Computed values

At the PBE+D3(BJ) level, MgSn₅O₆ [No. 99] (+1.5% biaxial strain in the (001) plane) shows a CBM effective mass of 0.34 m_e.
At the r²SCAN level, TaNbO5 [P2/m] (remark: doubtful) shows a CBM effective mass of 0.72 m_e.
According to GGA-PBEsol, Zn₃Hg₃S₃TeSe₂ [No. 157] (remark: doubtful: the gap is so narrow that the bands may be inverted) has a CBM effective mass of 0.03 m_e.
According to DFT-LDA, ZrSSe [No. 156] (remark: doubtful: the gap is so narrow that the bands may be inverted) has a CBM effective mass of 0.45 m_e.
At the r²SCAN level, Sc₄AlGaN₆ [No. 5] (on the lattice of Sc4AlInN6) (remark: doubtful) shows a CBM effective mass of 0.40 m_e.
According to rev-vdW-DF2, K2CdF2I2 [P4/mmm] has a CBM effective mass of 0.36 m_e.
At the GGA-PBEsol level, Mg8S7Se [P3m1] (+0.5% uniaxial strain along [0001]) shows a CBM effective mass of 0.24 m_e.
According to DFT-LDA, InGaSe₂ [No. 164] (-2.4% biaxial strain in the (0001) plane) has a CBM effective mass of 0.10 m_e.
According to mBJ, CsCuF₂ [No. 166] (remark: doubtful) has a CBM effective mass of 0.55 m_e.
At the GGA-PBEsol level, BaPbTi₂O₆ [No. 38] (remark: doubtful) shows a CBM effective mass of 0.78 m_e.
According to GGA-PBE, CaCrCl₅ [No. 15] has a CBM effective mass of 1.16 m_e.
At the GGA-PBEsol level, SnSiO4 [I-4] shows a CBM effective mass of 0.60 m_e.
At the optB88-vdW level, AgYF2I2 [R3m] shows a CBM effective mass of 2.85 m_e.
According to mBJ, HfSnSi₂O₈ [No. 119] has a CBM effective mass of 0.51 m_e.
According to optB88-vdW, WSe3 [P4/ncc] (-1% biaxial strain in the (001) plane) has a CBM effective mass of 0.36 m_e.
According to PW91, BaZrS3 [P3m1] has a CBM effective mass of 0.80 m_e.
At the non-SCC DFTB+LJ (tight binding) level, a sheet of MoS2 (+4.5% biaxial strain in its plane) shows a CBM effective mass of 0.57 m_e.
Experiment gives unstrained SiC (4H, P63mc) an electron mass of 0.36 m_e (300 K). At the GFN1-xTB (tight binding) level, 4H-silicon carbide [No. 186] (-2.4% biaxial strain in the (0001) plane, other dimensions held) shows a CBM effective mass of 0.53 m_e.
According to GGA-PBE, CsAuCuI₃ [No. 40] has a CBM effective mass of 0.33 m_e.
According to PBE+D3, Al₃P₂As [No. 44] (remark: doubtful) has a CBM effective mass of 0.32 m_e.
According to GGA-PBEsol, Cd₂TeSe [No. 8] has a CBM effective mass of 0.04 m_e.
According to GGA-PBEsol, Cd₃Zn₅S₈ [No. 156] has a CBM effective mass of 0.16 m_e.
At the BLYP level, Al₃PAsSb [No. 44] shows a CBM effective mass of 0.12 m_e.
At the GGA-PBE level, MgPbTi₂O₆ [No. 107] (remark: doubtful) shows a CBM effective mass of 1.04 m_e.
At the GLLB-SC level, BeZnS₂ [No. 156] shows a CBM effective mass of 0.47 m_e.
At the GGA-PBEsol level, NiBi2PbO6 [R3] (remark: doubtful) shows a CBM effective mass of 1.46 m_e.
According to GGA-PBE, HfZrGe₂O₈ [No. 82] (+3% biaxial strain in the (001) plane) has a CBM effective mass of 0.85 m_e.
According to DFT-LDA, Au3TaS2Te2 [Cmm2] (-2.4% biaxial strain in the (010) plane, other dimensions held) has a CBM effective mass of 0.27 m_e.
At the DFT-LDA level, CdIn₂SiO₆ [No. 87] (remark: doubtful: the gap is so narrow that the bands may be inverted) shows a CBM effective mass of 0.51 m_e.
According to GGA-PBE, Ga₂Al₂SiO₈ [No. 12] (+0.8% biaxial strain in the (001) plane) has a CBM effective mass of 0.36 m_e.
At the revPBE level, Sr₂OCl₂ [No. 65] (at 1.5 GPa) shows a CBM effective mass of 0.68 m_e.
According to GGA-PBE, Ag6BiSbSe6 [R3] (+4.5% shear strain between [11-20] and [1-100]) has a CBM effective mass of 0.46 m_e.